Computed values

- reaction MoH2Cp2* → MoH2(cyclo[CCHCHCHCH])(Cp)* + H* on Si-terminated tetragonal MoSi2(112) precovered with 15.7 Si per nm², A = 1.65 nm²: harmonic transition-state theory on rev-vdW-DF2 (remark: this method missed its lab check on clean surfaces' barriers; the surface itself rearranges; the layer rearranges into a lower form than its reference; an adsorbed state may be short-lived; the barrier may be far too high, as the path may not begin at the reactant's lowest pose; the search may have missed a lower arrangement of the layer; the layer is metastable; may be too fast, as any rise to the separated fragments isn't counted) log10 k_f(200 °C) in s⁻¹ -8.6, log10 k_f(300 °C) in s⁻¹ -4.8, log10 k_f(400 °C) in s⁻¹ -2.0
- the reaction Al(CH3CH(CH3)O)* → Al* + CH3CH(CH3)O* on Al-terminated γ-TiAl(110): r²SCAN+rVV10//rev-vdW-DF2 (remark: the same calculation in rev-vdW-DF2 missed its lab check; the saddle has no imaginary mode on a rigid slab; the slab's lower magnetic state isn't used) activation energy (E_a) relative to the adsorbed reactant state 0.94 eV
- Ni in place of one Si atom in the top plane of the Ni/Si-terminated NiSi(111) surface, unit cell with b < a < c, Ni leaves the site during geometry optimization: RPBE on rescaled rev-vdW-DF2 geometries (remark: the same calculation in rev-vdW-DF2 missed its lab check on pure metals; a host atom moved far off its site) substitution energy relative to bulk Si and ferromagnetic bulk Ni 0.63 eV, ΔE_seg (this site minus the equivalent site at 4.9 Å depth) -0.69 eV
- clean Co(0001), surface Co atom (bonded to 9 Co, and to O of the adsorbate; 0.1 Å above the adsorbate-free surface's top heavy atom; one of 2 alike) beside intact adsorbed acetic acid, surface coverage 1.19 nm⁻²: r²SCAN+rVV10 d_min(Co–Co) 2.43 Å, longest Co-Co bond distance 2.55 Å, bond length between surface Co and adsorbate O 2.15 Å